When an O atom (in a molecule with no bond to the surface; bonded to H and C; accepting an H bond from O, donating an H bond to O) of intact adsorbed iPrOH on α-cristobalite SiO2 (101) with a trimethylsiloxy grafting density of 2.4 nm⁻² and a surface OH density of 2.4 nm⁻² (surface coverage 0.61 nm⁻²) is calculated with r2SCAN ΔSCF on r2SCAN+rVV10 geometries (remark: its lab check passed, but had no case like this; one of several forms of this termination), the O 1s XPS binding energy referred to the vacuum level of the surface before adsorption and calibrated to a single measured peak is 537.47 eV, the ΔEB(O 1s) relative to the substrate line is 0.20 eV, the O 1s core-level shift excluding final-state screening, relative to the same line of the substrate is 0.08 eV and the final-state (screening) contribution to the O 1s binding energy shift from the substrate line is 0.12 eV.
We ran r2SCAN ΔSCF on r2SCAN+rVV10 geometries on a surface O atom (bonded to 4 Zn; 1.7 Å below the adsorbate-free surface's top heavy atom) beside reacted HCOOH (split into CHO2 (on Zn) and H (on O)) on fluorinated wurtzite ZnO(10-10), with 11.9 F per nm² (coverage 0.75 per nm²) (remark: its lab check passed, but had no case like this; the surface is metastable, as it has a lower form; other products may be lower) and found that its O 1s XPS binding energy referred to the vacuum level of the surface before adsorption and calibrated to a single measured peak is 537.20 eV, its ΔEB(O 1s) relative to the substrate line is 0.03 eV, its O 1s core-level shift excluding final-state screening, relative to the same line of the substrate is -0.22 eV and its final-state (screening) contribution to the O 1s binding energy shift from the substrate line is 0.25 eV.